DFT results

rubidium copper trifluoride (P4/mbm, tetragonal) / BEEF-vdW / DOS near E_F (about ±0.4 eV) 0.296 states/eV per atom
Sc6Hf3TiN8 (Cm, monoclinic) / r²SCAN / DOS near E_F (about ±0.4 eV) 0.344 states/eV per atom / enthalpy of mixing ΔH_mix from the R-3m end members Sc3Hf2N4 and Sc3Ti2N4 3.724 meV/atom
Ba2Au (I4/mmm, tetragonal) / HSEsol / DOS near E_F (about ±0.4 eV) 0.755 states/eV per atom
Zr4TiNbN6 (P3m1), neutral Nb-on-Zr antisite (site 4 of 4), 48-atom cell / BEEF-vdW (remark: doubtful: the cells may differ in a second way, such as a distortion that only some of them made, so their differences needn't come from the stated change) / DOS near E_F (about ±0.4 eV) 0.374 states/eV per atom
Mn5PtNi6 (Pmmm, orthorhombic), neutral V_Ni defect (next to 6 Mn, 4 Ni and 2 Pt), 24 atoms per supercell / r²SCAN (remark: doubtful: it relaxed to a cell whose proportions differ from the given one's by over 8%) / DOS near E_F (about ±0.4 eV) 0.508 states/eV per atom / spin polarization ratio near the Fermi energy -39.56 % / net μ_spin per cell 46.93 Bohr magnetons / largest local magnetic moment (spin contribution) 3.875 Bohr magnetons
Zr2MoRh (P4/mmm, tetragonal) / vdW-DF3-opt2 / DOS near E_F (about ±0.4 eV) 0.838 states/eV per atom
Ba2Sr2TiCoO8 (Amm2, orthorhombic) / SOGGA (remark: doubtful: the average over energy may be far from the value at the Fermi level itself, and can even change the other way) / DOS near E_F (about ±0.4 eV) 0.323 states/eV per atom
In5NP2Sb2 (Cm, monoclinic) / GGA-PBEsol / DOS near E_F (about ±0.4 eV) 0.127 states/eV per atom
Pt3Au (P4/mmm, tetragonal), In_Au defect, dopant: In, 25% / GGA-PBEsol (remark: doubtful) / DOS near E_F (about ±0.4 eV) 1.101 states/eV per atom
Ba5Ag3 (P63/mcm, hexagonal), Ca_Ba defect (14-fold site), sublattice concentration 1/20 / HSE / DOS near E_F (about ±0.4 eV) 0.784 states/eV per atom
NbW3S7Te (P3m1) / r2SCAN+D3(BJ) / DOS near E_F (about ±0.4 eV) 0.214 states/eV per atom
Mg3Pd12Al (P4/mmm, tetragonal), neutral V_Pd defect (site 2 of 5), 32 atoms per supercell / r²SCAN / DOS near E_F (about ±0.4 eV) 0.748 states/eV per atom
Sn2Si7C (R3m, rhombohedral) / HSE / DOS near E_F (about ±0.4 eV) 0.067 states/eV per atom
Ba4PtPdBr2 (P2/m, monoclinic), neutral V_Pd defect, 32 atoms per supercell / DFT-LDA / DOS near E_F (about ±0.4 eV) 0.537 states/eV per atom
SrPdTe (P-6m2, hexagonal), neutral V_Sr defect (site 1 of 2), 36 atoms per supercell / r²SCAN / DOS near E_F (about ±0.4 eV) 0.164 states/eV per atom
La4Sb3O4 (C2) / HSE12s / DOS near E_F (about ±0.4 eV) 0.138 states/eV per atom
Pt7In (Fm-3m, cubic), Pb_In defect, sublattice concentration 1/4 / r2SCAN+SOC / DOS near E_F (about ±0.4 eV) 0.938 states/eV per atom
YAuGa6 (P4/mmm, tetragonal), Li_Au defect, sublattice concentration 1/4 / GGA-PBEsol / DOS near E_F (about ±0.4 eV) 0.259 states/eV per atom
skutterudite rhodium triphosphide, neutral V_P defect, 32 atoms per supercell / r2SCAN+SOC / DOS near E_F (about ±0.4 eV) 0.168 states/eV per atom
Ti2Cr2GaS8 (Imm2), neutral Ga-on-Cr antisite, 26-atom cell / SCAN+rVV10 / DOS near E_F (about ±0.4 eV) 0.115 states/eV per atom / spin polarization ratio near the Fermi energy 51.93 % / net μ_spin per cell 10.89 Bohr magnetons / largest local magnetic moment (spin contribution) 2.875 Bohr magnetons
NaCd7O8 (Fmmm), close pair / r²SCAN / DOS near E_F (about ±0.4 eV) 0.544 states/eV per atom / binding energy E_b of the defect pair (negative for attraction) 0.105 eV
TiMo5IrAg (Pmm2, orthorhombic), Pb_Ag defect, sublattice concentration 1/4 / HSEsol / DOS near E_F (about ±0.4 eV) 0.705 states/eV per atom
L12 NbRu3, Zn_Nb defect, sublattice concentration 1/8 / GGA-PBEsol / DOS near E_F (about ±0.4 eV) 1.118 states/eV per atom
MgLa2Cu3Zn4 (P-4m2) / r²SCAN / DOS near E_F (about ±0.4 eV) 0.692 states/eV per atom
SrCaZn2Si2 (P-3m1, trigonal) / OFR2 / DOS near E_F (about ±0.4 eV) 0.254 states/eV per atom
Hf3S2SeTe3 (Cm, monoclinic) / DFT-LDA / DOS near E_F (about ±0.4 eV) 0.208 states/eV per atom
Hf3NbC4 (Cmmm) / r2SCAN+SOC / DOS near E_F (about ±0.4 eV) 0.213 states/eV per atom
Sc2Ag (C2/m, monoclinic) / DFT-LDA / DOS near E_F (about ±0.4 eV) 1.505 states/eV per atom
ZrTi3C2 (P-3m1) / HSE / DOS near E_F (about ±0.4 eV) 0.529 states/eV per atom
SrRuIrSi2 (I-4m2), Ag substituting for Ru, 1 in 5 / r2SCAN+SOC / DOS near E_F (about ±0.4 eV) 0.353 states/eV per atom
Ca2Pd3AuSi4 (P-4m2, tetragonal), Cd_Au defect, sublattice concentration 1/4 / r2SCAN+SOC / DOS near E_F (about ±0.4 eV) 0.429 states/eV per atom
RuNi2Ga3 (P4/mmm), Au substituting for Ni, 1 in 8 / r²SCAN / DOS near E_F (about ±0.4 eV) 0.393 states/eV per atom